Calculated properties

## bare Co(0001) substrate, ordered monolayer of the amine C18H39N (R-NH2 → RNH2*, R = octadecyl), molecular coverage 4.76 nm⁻², 1 per periodic cell
BEEF-vdW on rev-vdW-DF2 geometries results
remark: not checked against measurements; uncertain by about 0.2 μB
Δμ_spin of the ferromagnetic slab (coated − uncoated): -0.3 μB per molecule